compound  symmetry  theory  result
Li5VO4F  Cc  HSE06  calculated minimum direct band gap 3.10 eV
RbVBP2O8(OH)  P21/c  HSE06  calculated minimum direct band gap 3.28 eV
Ba4ZrV3O12  C2  HSE06  calculated minimum direct band gap 2.42 eV
SrBeNpN3  P2_1/m  HSE06  calculated minimum direct band gap 2.66 eV
Ca2CuO2F2  I4/mmm  HSE06  calculated minimum direct band gap 3.55 eV
Cs2Sc2ZrS6  C2/m  HSE06  calculated minimum direct band gap 3.04 eV; calculated fundamental gap including spin–orbit effects 2.44 eV
cesium yttrium pyrophosphate  P2_1/c  HSE06  calculated minimum direct band gap 6.97 eV; calculated fundamental gap including spin–orbit effects 6.94 eV
Mg2RhIrO8  Cmmm  HSE06  calculated minimum direct band gap 0.71 eV
K2MnPO3F4  P2_1/c  r2SCAN+U  calculated minimum direct band gap 2.00 eV
Cs2PtBr2Cl4  I4/mmm  HSE06  calculated minimum direct band gap 2.74 eV; calculated fundamental gap including spin–orbit effects 2.53 eV; calculated direct band gap with SOC 2.54 eV
KBaBiO4  I4mm  HSE06  calculated minimum direct band gap 2.86 eV; calculated fundamental gap including spin–orbit effects 2.47 eV; calculated direct band gap with SOC 2.85 eV
Cs3LaAc2Te6  C2/m  r2SCAN+rVV10  calculated minimum direct band gap 2.30 eV; calculated fundamental gap including spin–orbit effects 1.78 eV
K3TlBr6  P21/c  HSE06  calculated minimum direct band gap 2.97 eV; calculated fundamental gap including spin–orbit effects 2.84 eV; calculated direct band gap with SOC 2.84 eV
KTa(AsO4)2  C2/m  HSE06  calculated minimum direct band gap 4.66 eV; calculated fundamental gap including spin–orbit effects 4.60 eV; calculated direct band gap with SOC 4.64 eV
Ag3AsSe3  C2/c  HSE06  calculated minimum direct band gap 2.10 eV; calculated fundamental gap including spin–orbit effects 1.99 eV
Fr2LiCeCl6  Fm-3m  HSE06  calculated minimum direct band gap 4.84 eV
Fe(HF2)F2  C2/c  r2SCAN+U+rVV10  calculated minimum direct band gap 3.85 eV
Cr3Nb(PO4)6  R3  HSE06  calculated minimum direct band gap 0.93 eV
Sr2BiGaO5  Cmc21  HSE06  calculated minimum direct band gap 3.29 eV; calculated fundamental gap including spin–orbit effects 2.79 eV; calculated direct band gap with SOC 3.01 eV
BaHf(PO4)2  P-3m1  HSE06  calculated minimum direct band gap 6.38 eV; calculated fundamental gap including spin–orbit effects 6.25 eV; calculated direct band gap with SOC 6.33 eV
BaCeAcN3  P2_1/m  HSE06  calculated minimum direct band gap 1.88 eV; calculated fundamental gap including spin–orbit effects 1.81 eV; calculated direct band gap with SOC 1.81 eV
Li3MnFeO6  C2  r2SCAN+U  calculated minimum direct band gap 1.96 eV
NaP5  Pnma  HSE06  calculated minimum direct band gap 2.07 eV; calculated fundamental gap including spin–orbit effects 2.06 eV
Rb3Ce2ScTe6  C2/m  HSE06  calculated minimum direct band gap 2.55 eV